First-principles data

ordered Hf0.5Zr0.5O2 (Cmmm, no. 65), Ta interstitial
functional: HSE06
remark: a lower state may be missing; an unsure finite-size correction; a charge may not be stable; this method missed its lab check on levels
emission linewidth at 300 K for hole capture by the +4 charge state: 0.71 eV

monolayer MoSe2 with an adsorbed Rh_5 cluster, unreacted with the surface
functional: r2SCAN+rVV10
remark: this method missed its lab check; the flat form isn't level
energy of the heaped or upright form less the flat-lying form: -0.64 eV

Al(Me-amd) adsorbed on Al-terminated θ-CuAl2(001), Me-amd: N,N'-dimethylacetamidinate
functional: rev-vdW-DF2
shortest Al(adsorbate)–Al(surface) bond length: 2.56 Å
d_min(Al–Cu), adsorbate Al to surface Cu: 2.67 Å
d_min(N–Al), adsorbate N to surface Al: 1.95 Å
d_min(C–Al), adsorbate C to surface Al: 2.05 Å
r(Al–N) within the adsorbate: 2.04 Å
largest C-N bond length inside the adsorbate: 1.52 Å

bare TiN(100) surface versus an amorphous Al2O3 surface with 7.2 OH per nm², initial uptake of bis(ethylbenzene)molybdenum after the inhibitor pyridine (100 Pa; a full layer wherever it stays), precursor at 10 Pa
functional: transition-state theory on r2SCAN+rVV10 (no better than guessing on published processes)
remark: this method missed its lab check on sticking probabilities; first steps on ideal surfaces, not a film's selectivity; one patch of a glass that a learned potential made; the limits are for a further step that takes 1 s or no time; the slab has a lower form; this approach missed its lab check on selectivity; uptake on Al2O3 may be too low; uptake on TiN(100) is rough
log₁₀ of uptake rate on TiN(100) over Al2O3 (lower limit, 250 °C): -15.1
log₁₀ of uptake rate on TiN(100) over Al2O3 (lower limit, 350 °C): -12.6
upper end of the estimated range of log10 of the TiN(100)-to-Al2O3 uptake rate ratio at 250 °C: -12.3
upper end of the estimated range of log10 of the TiN(100)-to-Al2O3 uptake rate ratio at 350 °C: -8.0